Calculations on Fe₃Ga (space group Immm) (under uniaxial strain of +1% in the [010] direction) with PBEsol (remark: without LO-TO splitting) yield a highest zone-center phonon of 302 cm-1.

With PBEsol, we obtain for V2Al (space group Cmcm) (at 3 GPa) (remark: without LO-TO splitting) a highest zone-center phonon of 401 cm-1.

With HSE06, we obtain for BaCuNiGa (space group R3m) a volume of 22 Å³/atom.

With PBEsol, we obtain for SrTiSi₂O₇ (space group Cmcm) (under uniaxial strain of -0.75% in the [001] direction) a lowest optical phonon at the zone centre (negative if imaginary) of 63.83 cm⁻¹, a mean electronic relative permittivity of 3.308 and a long-wavelength refractive index (mean over directions) of 1.819.

Calculations on LiRhSe₂ (space group R-3m) with HSE06 yield a theoretical smallest direct gap of 1.873 eV and a median energy of the optical transitions of 3.644 eV.

Calculations on ZrCo₂P₂ (space group P-3m1) with r²SCAN yield a density of states within about 0.2 eV of the Fermi level of 0.814 states/eV per atom.

Calculations on K₄H₂ClBr (space group P2/m) (at a pressure of 2 GPa) with r²SCAN yield a volume of 26 Å³/atom.

With PBEsol, we obtain for Ca₃GeO₅ (space group P-43m) a static dielectric constant of 12.

With optB88-vdW, we obtain for MgZr₂Al (space group I4/mmm) a formation energy of -0.2 eV/atom.

With HSE12+SOC, we obtain for SrYAgSe₃ (space group Cmcm) a theoretical smallest direct gap of 2.635 eV.

With r²SCAN, we obtain for MgZn₄Se₂Te₃ (space group R3m) (uniaxial [1-100] strain of +2%, laterally clamped) a lowest optical phonon at the zone centre (negative if imaginary) of 29.29 cm⁻¹.

With r²SCAN, we obtain for Al₅Sb₃O₃ (space group Pmm2) a volume of 23 Å³/atom.